{"compound": "HfZr2N3", "space_group": "C2/m", "method": "LDA", "DOS near EF (about ±0.4 eV) [states/eV per atom]": 0.326}
{"compound": "ScInGa2O6", "space_group": "R3", "system": "ε_biax = -1.5% in the (0001) plane", "method": "HSEsol", "calculated Eg^dir [eV]": 4.679}